Simulation summary

compound & space group & case & method & remark & result \\
\hline
monoclinic Ca1 Pd1 Si1 & P2₁/c, No. 14 & (001) face, Si termination above Ca & r²SCAN & - & workfunction 3.67 eV \\
orthorhombic Cu2 S2 Se1 Si1 & Imm2, No. 44 & missing Si atom (VSi) & r²SCAN with HSE06 band edges & further charges may be stable & number of unpaired electrons per defect of charge 0 0.00; number of unpaired electrons per defect of charge -1 3; number of unpaired electrons per defect of charge -2 0.00 \\
rhombohedral H6 K2 O6 Pb1 & R-3, No. 148 & (0001) face, 3 H termination above 3 O, from the bulk band edges & r²SCAN & - & ionization energy 5.64 eV \\
monoclinic O4 Sc1 Y1 & Cm, No. 8 & F substitutional on O (FO), at (0.59, 0, 0.76), Wyckoff 2a & HSE06 & further charges may be stable & (-1/+1) transition level above the valence band 2.03 eV; (-1/+1) transition level below the conduction band 3.42 eV \\
zinc-blende InP & F-43m & Mo on In's site & DD-RSH-CAM & - & emission bandwidth at 300 K for hole capture by a center of charge 0 0.20 eV \\
4H-SiC & P63mc & Cl on C's site next to a vacancy of C & r²SCAN & Cl_C–v_C(+1) has rearranged away from the named sites; Cl_C–v_C(0) has rearranged away from the named sites & (0/+1) donor level above the valence band 2.11 eV \\
Y0.5Sc0.5VO4 & I41/a & random alloy & HSE06 & - & calculated band-gap energy 4.15 eV \\
trigonal Bi4 In2 S9 & P-3c1, No. 165 & interstitial Bi (Biᵢ), under the most favorable growth conditions for the defect & r²SCAN+rVV10 with HSE06 band edges & further charges may be stable & formation energy ΔEf with the Fermi level at the center of the bandgap -0.21 eV \\
Al1.875Lu0.125O3 & R-3c & random alloy & HSE06 & - & calculated band-gap energy 7.56 eV \\
Mo(S₀.₆₃₆₅Te₀.₃₆₃₅)₂ & R3m, No. 160 & randomly mixed alloy & HSE06 & - & band gap from the valence band maximum to the conduction band edge near k = (0.18, 0.18, 0) 1.53 eV; band gap from the valence band maximum to the conduction band edge near k = (0.34, 0.33, 0.5) 1.54 eV \\
Ca0.625Y0.375VO3 & Pnma & random alloy & r²SCAN+U & - & heat of mixing -6.0 meV atom⁻¹; interaction parameter Ω -0.129 eV per shared site; net spin magnetization 0.28 μB per atom; D_calc 4.77 g/cm3; unit-cell volume increase over the Vegard value -0.1 % \\
tetragonal Be2 K2 Na4 O5 & P4₂/mnm, No. 136 & interstitial Na (Naᵢ) & r²SCAN with HSE06 band edges & - & (0/+1) donor level above the valence band 4.00 eV; (0/+1) donor level below the conduction band 0.14 eV \\